Computed values

Formula  Space group  Theory  Result
Au5Co  Cmmm  MS-PBEl  net magnetic moment μ 0.32 μB/atom
CsHgAs3O6  R3  DFT-r2SCAN  volumetric mass density 4.920 g/cm3; mean NN distance 1.905 Å; unit-cell parameter a 9.801 Å; unit cell dimension c 7.964 Å; mean bond length between the Hg site and its 3 nearest neighbours 2.420 Å